{"compound": "InGa2P3", "space_group": "I-4m2", "system": "+2.4% biaxial strain in the (001) plane, other dimensions held", "method": "PET-OMat-S (machine-learned potential)", "total energy per atom referenced to zero strain [meV atom⁻¹]": 11.86, "average in-plane stress (tensile positive) [GPa]": 3.334}
{"compound": "HfZr2TiO8", "space_group": "P-42m", "system": "+1% biaxial strain in the (100) plane", "method": "r2SCAN", "total energy per atom referenced to zero strain [meV atom⁻¹]": 2.914, "average in-plane stress (tensile positive) [GPa]": 4.243}
{"compound": "SnTe", "space_group": "Pnma", "system": "-1% (100) biaxial strain", "method": "r²SCAN+rVV10", "total energy per atom referenced to zero strain [meV atom⁻¹]": 1.593, "average in-plane stress (tensile positive) [GPa]": -0.772}
{"compound": "Si2CSn", "space_group": "Fmm2", "system": "-3% biaxial strain in the (010) plane", "method": "HSE06", "total energy per atom referenced to zero strain [meV atom⁻¹]": 27.16, "average in-plane stress (tensile positive) [GPa]": -7.917}
{"compound": "ordered GaTe0.5Se0.5", "space_group": "P-6m2", "system": "under uniaxial strain of +2.4% in the [11-20] direction, other dimensions fixed", "method": "r²SCAN+D3(BJ)", "total energy per atom referenced to zero strain [meV atom⁻¹]": 4.197, "σ (uniaxial, tension positive) [GPa]": 1.996}
{"compound": "TiTaSb", "space_group": "I4/mmm", "system": "+3.6% shear strain between [001] and [110]", "method": "SevenNet-0 (machine-learned potential)", "total energy per atom referenced to zero strain [meV atom⁻¹]": -0.175, "shear component of the stress tensor [GPa]": -0.015}
{"compound": "GaAl2P3", "space_group": "P3m1", "system": "uniaxial strain ∥ [0001]: -2.4%", "method": "r2SCAN", "total energy per atom referenced to zero strain [meV atom⁻¹]": 6.347, "σ (uniaxial, tension positive) [GPa]": -4.034}
{"compound": "WSe3", "space_group": "Pm-3m", "system": "biaxially strained by +2.4% in the (001) plane, cell otherwise fixed", "method": "r2SCAN", "remark": "doubtful", "total energy per atom referenced to zero strain [meV atom⁻¹]": 19.24}
{"compound": "TiO2(B)", "space_group": "C2/m", "system": "+0.5% uniaxial strain along [001]", "method": "PBEsol", "total energy per atom referenced to zero strain [meV atom⁻¹]": 0.188, "σ (uniaxial, tension positive) [GPa]": 1.017}
{"compound": "Li5HF4", "space_group": "R-3m", "system": "+3% biaxial strain in the (0001) plane", "method": "PBEsol", "total energy per atom referenced to zero strain [meV atom⁻¹]": 6.692, "average in-plane stress (tensile positive) [GPa]": 4.198}
{"compound": "Y2S2Se", "space_group": "Immm", "system": "+2.25% shear strain between [010] and [100]", "method": "PBEsol", "total energy per atom referenced to zero strain [meV atom⁻¹]": 1.120, "shear component of the stress tensor [GPa]": 0.597}
{"compound": "CdZnSSe", "space_group": "P3m1", "system": "-2.4% biaxial strain in the (0001) plane, other dimensions held", "method": "Stillinger-Weber (force field)", "total energy per atom referenced to zero strain [meV atom⁻¹]": 13.78, "average in-plane stress (tensile positive) [GPa]": -3.973}
{"compound": "Al2Ga2SbAs3", "space_group": "Pmm2", "system": "+0.75% (001) biaxial strain", "method": "r2SCAN", "total energy per atom referenced to zero strain [meV atom⁻¹]": 0.944, "average in-plane stress (tensile positive) [GPa]": 0.820}
{"compound": "CuAgB2S2Se2", "space_group": "C2", "system": "-1.6% (010) biaxial strain", "method": "r2SCAN", "total energy per atom referenced to zero strain [meV atom⁻¹]": 3.112, "average in-plane stress (tensile positive) [GPa]": -1.926}
{"compound": "Na2LiTaS4", "space_group": "P-42m", "system": "under uniaxial strain of +2% in the [100] direction, other dimensions fixed", "method": "PBEsol", "total energy per atom referenced to zero strain [meV atom⁻¹]": 1.071, "σ (uniaxial, tension positive) [GPa]": 0.472}
{"compound": "HgMg3Se3Te", "space_group": "P3m1", "system": "-1.2% (11-20) biaxial strain", "method": "PBEsol", "total energy per atom referenced to zero strain [meV atom⁻¹]": 1.368, "average in-plane stress (tensile positive) [GPa]": -0.628}